Computed values

Within r2SCAN, NaAu2Ga (Pnma) is found to have a shear modulus G of 20 GPa and a Young's modulus of 55 GPa.
Within r²SCAN's bands fitted to HSE06's (with spin-orbit coupling), Ag2MgGeS4 (P-42m) is found to have an Eg used (HSE06+SOC) of 1.66 eV.
rock-salt CaTe (Fm-3m) was studied in r²SCAN+rVV10, from the elastic constants, where its longitudinal sound velocity vl (polycrystalline average) equals 4.24 km s⁻¹, its S-wave velocity VS of the polycrystalline aggregate equals 2.51 km s⁻¹ and its Debye temperature (TD) derived from the elastic tensor equals 258 K.
Zr2V3Fe (R-3m) was studied in r2SCAN, where its mass density equals 6.71 g/cm^3, its energy above the convex hull of competing phases equals 3 meV/atom, its E_coh equals 5.06 eV atom⁻¹ and its density of states at the Fermi level equals 0.80 per eV per atom.
Within r2SCAN, Cu4TiTe4 (P-43m) (temperature: 300) is found to have a maximum directional lattice thermal conductivity at 300 K from the Boltzmann transport equation with r2SCAN of 5.03 W/(m K), a directionally averaged lattice thermal conductivity κl at 300 K for a monoisotopic composition (Peierls–Boltzmann equation, r2SCAN) of 5.07 W/(m K), a four-phonon contribution to the total scattering rate of heat-carrying phonons at 300 K (BTE, r2SCAN) of 12.1 %, a cutoff MFP giving half of the total lattice thermal conductivity at 300 K by the BTE with the r2SCAN meta-GGA of 137.9 nm, a lattice thermal conductivity along the a axis at 300 K from the Boltzmann transport equation with r2SCAN of 5.03 W/(m K) and a component of the lattice thermal conductivity tensor along b at 300 K (DFT-r2SCAN, BTE) of 5.03 W/(m K).
Ho2Re2C3 (C2/m) was studied in r2SCAN (remark: 4f levels left out), where its computed Eg equals 0.0 eV.
HgCd2S3 (Imm2) was studied in r2SCAN, where its shear modulus G equals 16 GPa and its Young's modulus equals 45 GPa.
Within r²SCAN+rVV10, the (001) surface of Ho4MgS7 (C2/m) is found to have an E_surf of 0.8 J/m².
Within HSE06, Cd4BeS5 (I-4) is found to have a formation enthalpy of -0.8 eV atom⁻¹.
Rh5Pt2 (C2/m) was studied in r2SCAN, where its formation enthalpy equals 0.0 eV atom⁻¹.
Within r²SCAN+rVV10, GeAs2Te4 (R-3m) is found to have a mass density of 6.32 g/cm^3 and an E_coh of 2.89 eV atom⁻¹. When it is measured, the density is 6.26 g/cm³ (trigonal, X-ray density).
Within r2SCAN, Ca3MgO (Pm-3m) is found to have a computed Eg of 0.0 eV.
Within HSE06, Mg2InSbO6 (R3) is found to have a computed Eg of 4.1 eV.
Within phonons at Γ and the response to a field (r²SCAN+rVV10), ZnGaPS (R3m) (temperature: 600, bands: hse06, carriers: electrons, doping: 19) is found to have a relative permittivity εr (static, AMSET input) of 9.9 and an effective energy of the polar optical phonons of 44 meV.
Within r2SCAN, Mn3Fe5 (Cmmm) is found to have a mass density of 7.47 g/cm^3, an energy above the convex hull of competing phases of 83 meV/atom, an E_coh of 4.04 eV atom⁻¹ and a density of states at the Fermi level of 0.63 per eV per atom.
ScCu2Al (Fm-3m) was studied in r2SCAN, where its proportion of the positive part of the thermal expansion coefficient α at 300 K cancelled by phonons with Grüneisen parameter γ < 0, from the r2SCAN functional equals 0.00 %, its direction-averaged CLTE at 300 K (full QHA with r2SCAN) equals 15.1 ppm/K and its abs(mean αL(300–1000 K) − 8 × 10⁻⁶/K) by r²SCAN equals 6.81 ppm/K.